Computed values

Crystal	Space group	Functional	Remark	Heat of formation [eV/atom]
MgAuAg3	Cmcm, #63	MACE-MPA-0 (machine-learned potential)	-	-0.22
V3Rh2Pt	P4/mmm, #123	OFR2	doubtful: it includes the strain energy of another functional's geometry	-0.44
CaZr5N6	C2/m, #12	HSE06	doubtful: it includes the strain energy of another functional's geometry	-1.76
MgVN2	R-3m, #166	HSE06	doubtful: it includes the strain energy of another functional's geometry	-1.08